According to r2SCAN, trigonal In₂Zn₂Au₄Sr₃ (#164) has an In 5p orbital occupancy per atom of 2.2 and a centroid of the occupied In 5p PDOS (EF = 0) of -2.84 eV.